DFT results

compound	symmetry	case	functional	result	measured
InGa2Al3P6	P-4m2	at 1.5 GPa	DFT (PBEsol)	calculated smallest valence-to-conduction band gap at the same k-point 1.483 eV	-
Co4P4SeS3	#146	-	optB86b-vdW	calculated smallest valence-to-conduction band gap at the same k-point 1.309 eV	-
PbTe	P63/mmc	+2.4% biaxial strain in the (11-20) plane	hybrid DFT (HSE06)	calculated smallest valence-to-conduction band gap at the same k-point 0.656 eV	unstrained PbTe (rocksalt, Fm-3m): smallest direct gap = 0.32 eV (300 K)
RaS2	#15	+1.6% biaxial strain parallel to (001)	hybrid DFT (HSE06)	calculated smallest valence-to-conduction band gap at the same k-point 2.937 eV; strain energy per atom 2.391 meV per atom; average in-plane normal stress (+ tensile, − compressive) 0.739 GPa	-